DFT results

| Compound | Space group | System | Method | Remark | Result |
|---|---|---|---|---|---|
| HfZr2TiS4O4 | C2, monoclinic | - | GGA-PBEsol | - | hole eff. mass (directional harmonic avg.) 0.329 m₀ |
| orthorhombic perovskite YGaO3 | - | - | GGA-PBEsol | - | hole eff. mass (directional harmonic avg.) 1.140 m₀; polycrystalline shear modulus in the Voigt-Reuss-Hill approximation 87.51 GPa; Young's modulus (Voigt–Reuss–Hill average) 228.0 GPa; isotropic Poisson ratio (VRH) 0.303; aggregate compressional wave velocity VP 7.018 km s⁻¹ |
| Li2AgVS3Se | Cm, monoclinic | - | SCAN | doubtful | hole eff. mass (directional harmonic avg.) 1.378 m₀ |
| MgCd2Cl6 | C2/m, monoclinic | freestanding sheet, 1 layer | r2SCAN+D3(BJ) | - | hole eff. mass (directional harmonic avg.) 1.125 m₀ |
| Mg2GaSbN4 | Pmc21 | - | HSE06 | - | hole eff. mass (directional harmonic avg.) 1.380 m₀ |
| In4HfSn2O12 | P1, triclinic | - | r²SCAN | doubtful | hole eff. mass (directional harmonic avg.) 3.667 m₀ |
| Ir4SbAs3S4 | R3, rhombohedral | - | TASK | - | hole eff. mass (directional harmonic avg.) 0.531 m₀ |
| BaAgBiS3 | P21/m | - | r2SCAN+D3(BJ)-ATM | doubtful | hole eff. mass (directional harmonic avg.) 1.541 m₀ |
| Ba2In2O5 | C2/m, monoclinic | - | SCAN | doubtful | hole eff. mass (directional harmonic avg.) 1.424 m₀ |
| Sn2ZrF8 | C2/m, monoclinic | freestanding sheet, 2 layers | HISS | doubtful | hole eff. mass (directional harmonic avg.) 2.118 m₀ |
| Mg2ZnCdS4 | Cm, monoclinic | - | TASK | - | hole eff. mass (directional harmonic avg.) 0.721 m₀ |
| Ga3Al2As3Sb2 | Cm | - | MGGAC | - | hole eff. mass (directional harmonic avg.) 0.242 m₀ |
| Li2CdSiTe2Se2 | C2, monoclinic | - | r²SCAN | - | hole eff. mass (directional harmonic avg.) 1.183 m₀; polycrystalline shear modulus in the Voigt-Reuss-Hill approximation 14.75 GPa; Young's modulus (Voigt–Reuss–Hill average) 38.64 GPa; ΔH_mix relative to Li2CdSiSe4 (I-42m) and Li2CdSiTe4 (I-42m) 6.050 meV/atom; isotropic Poisson ratio (VRH) 0.310; aggregate compressional wave velocity VP 3.503 km s⁻¹ |
| SnPb2Mg2Se2Te3 | Imm2, orthorhombic | - | GGA-PBEsol | doubtful | hole eff. mass (directional harmonic avg.) 0.213 m₀ |
| BeIn2GeN4 | I-42m, tetragonal | - | r²SCAN | - | hole eff. mass (directional harmonic avg.) 0.319 m₀ |
| BeZnCd8S4Te6 | Pm | - | HLE17 | - | hole eff. mass (directional harmonic avg.) 0.396 m₀ |
| CsYSnCl6 | P312 | - | MGGAC | doubtful | hole eff. mass (directional harmonic avg.) 7.715 m₀ |
| Cs2CuAgO2 | Fmmm, orthorhombic | - | GGA-PBEsol | doubtful | hole eff. mass (directional harmonic avg.) 3.023 m₀ |
| Rb4GaI5 | I4, tetragonal | - | GGA-PBEsol | - | hole eff. mass (directional harmonic avg.) 1.706 m₀; polycrystalline shear modulus in the Voigt-Reuss-Hill approximation 5.37 GPa; Young's modulus (Voigt–Reuss–Hill average) 13.96 GPa; elastic tensor component C11 26.35 GPa; elastic tensor component C12 6.73 GPa |
| Mo4S6TeSe | P1, triclinic | - | r2SCAN+D3(BJ) | - | hole eff. mass (directional harmonic avg.) 0.843 m₀; ΔH_mix relative to Mo2S3Te (Cm) and Mo2S3Se (Cm) 0.625 meV/atom |
| Al3In2GaP4As2 | Cm | - | GGA-PBEsol | - | hole eff. mass (directional harmonic avg.) 0.223 m₀; ΔH_mix relative to In5GaP4As2 (Cm) and Al5GaP4As2 (Cm) 9.334 meV/atom |
| InNO2 | P3_121, trigonal | - | rSCAN | - | hole eff. mass (directional harmonic avg.) 0.806 m₀ |
| Mg2Hg2STe3 | Pm | - | r²SCAN | - | hole eff. mass (directional harmonic avg.) 0.250 m₀; ΔH_mix relative to Mg4STe3 (R3m) and Hg4STe3 (R3m) 9.408 meV/atom |
| Ca2HFBrCl | I212121 | - | MVS | doubtful | hole eff. mass (directional harmonic avg.) 1.553 m₀ |
| ScInN2 | Pmma | - | vdW-DF-cx | doubtful | hole eff. mass (directional harmonic avg.) 0.529 m₀ |
| SrMg2P2O8 | P-3 | - | GGA-PBEsol | doubtful | hole eff. mass (directional harmonic avg.) 4.480 m₀ |
| MgPbSnS3 | P3m1 | - | r²SCAN | - | hole eff. mass (directional harmonic avg.) 0.231 m₀ |
| SrCaB4C4 | I422 | - | HLE17 | - | hole eff. mass (directional harmonic avg.) 0.548 m₀ |
| In2HfSiO7 | Cm, monoclinic | - | mBEEF | doubtful | hole eff. mass (directional harmonic avg.) 3.029 m₀ |
| NbSeSI2 | P-1, triclinic | - | r2SCAN+rVV10 | - | hole eff. mass (directional harmonic avg.) 1.451 m₀ |
| Bi3SbS2Se4 | Pm, monoclinic | - | r2SCAN+D3(BJ) | - | hole eff. mass (directional harmonic avg.) 0.274 m₀; polycrystalline shear modulus in the Voigt-Reuss-Hill approximation 20.21 GPa; Young's modulus (Voigt–Reuss–Hill average) 50.15 GPa; ΔH_mix relative to Bi2SSe2 (R-3m) and Sb2SSe2 (R-3m) 0.507 meV/atom; isotropic Poisson ratio (VRH) 0.241 |
| CuCdGaS3 | Cm, monoclinic | - | GGA-PBEsol | doubtful: the gap is so narrow that the bands may be inverted | hole eff. mass (directional harmonic avg.) 0.196 m₀ |